With HSE06-D3(BJ)//r2SCAN+rVV10, we obtain for the reaction O-H* + V(NMe2)4 → O-V(NMe2)3* + HNMe2 (first ligand exchange) on hydroxylated α-Al2O3(0001), with 15.3 bridging OH per nm² (1.37 nm² cell) (remark: not checked against measurements) an adsorption energy before reaction (negative if bound) of -0.89 eV, a reaction energy (from the separated reactants to the separated products) of -0.97 eV, a reaction energy (from the separated reactants to the separated products, at the best site found) of -1.07 eV, a reaction energy (from the separated reactants to the adsorbed products, before desorption) of -1.54 eV and a desorption energy of the gaseous product of 0.58 eV.

With HSE06 on r2SCAN geometries, we obtain for an O atom (bonded to 1 Ga and 3 Zn; 3.10 Å from the defect) at an O vacancy (charge 0; the missing O was bonded to 2 Ga and 1 Zn; nearest metals Ga at 1.5 Å, Ga at 1.6 Å, Zn at 2.3 Å, Zn at 3.3 Å and Ga at 3.6 Å) in amorphous Ga-Zn oxide (Ga:Zn = 1:1) (remark: such values missed their lab check; a learned potential made the glass) a quadrupole coupling C_Q of ¹⁷O of -2.22 MHz.

Calculations on the gas-phase dissociative electron attachment e⁻ + ZnEt(iPr) → ZnEt + iPr⁻ with CCSD(T)//ωB97X-D3(BJ) (remark: not checked against measurements) yield a thermochemical threshold energy at 0 K of 2.99 eV.

Calculations on Mn at the Al position in rhombohedral lanthanum aluminum oxide (net magnetization 4 μB (q = 0), 5 μB (q = -1)) with DD-r2SCAN (remark: such values missed their lab check) yield an emission width at 0 K (hole capture at charge -1) of 0.58 eV.